La₄In₂N (space group I4/mmm)
functional: r2SCAN+rVV10
compression modulus: 56 GPa